Sc2AlNbO7 (Cm) / HSE12 / lowest photon energy hν with α ≥ 10 μm⁻¹ 6.522 eV / reflectance R at λ = 589 nm 9.347 % / RI at 589 nm 1.881 / k at 589 nm 0.000 / RI at 193 nm 2.588 / k at 193 nm 0.045
TaMoCo<sub>10</sub> (R-3, #148) / GGA-PBEsol / unit-cell parameter a 4.356 angstrom / cell parameter along the c axis 24.38 angstrom / crystal density 10.77 g/cm3 / mean nearest-neighbour (NN) spacing 2.445 angstrom
PdAg (Fd-3m, #227) / BLYP / electronic density of states near the Fermi level (within about 0.2 eV) 0.545 states/eV per atom
K2TlScCl6 (P4/mmm) / PET-OMAD-S (machine-learned potential) / volume 32 Å³ per atom